| crystal | symmetry | case | functional | remark | result |
|---|---|---|---|---|---|
| monoclinic ordered GeSe0.5S0.5 | P2_1/m | at T = 300 K | r2SCAN+rVV10 | - | 50% quantile of the κL-weighted phonon frequency distribution 52 1/cm; 90% quantile of the κL-weighted phonon frequency distribution 110 1/cm |
| pilsenite (Bi4Te3) | - | bismuth 4f core state, reference: bismuth, in space group 166 | r²SCAN | - | EB referred to the Fermi level 157.53 eV; XPS chemical shift 0.53 eV; initial-state term of the binding energy shift ΔEB 0.50 eV; final-state contribution to the CLS 0.03 eV |
| C20H26O16Zn2 | P-1 | holes | HSE06+SOC | The holes are so heavy that they may hop rather than move in bands, which the calculation assumes | 900 K Seebeck coefficient when doped to 1e+18 carriers per cubic centimeter 723 μV/K; 900 K Seebeck coefficient when doped to 1e+19 carriers per cubic centimeter 524 μV/K; 900 K Seebeck coefficient when doped to 1e+20 carriers per cubic centimeter 324 μV/K; 900 K Seebeck coefficient when doped to 1e+21 carriers per cubic centimeter 107 μV/K |
| cubic Mg6MnSe8 | Fm-3m | - | r²SCAN | without LO-TO splitting | maximum zone-center phonon frequency (no LO-TO splitting) 337 1/cm |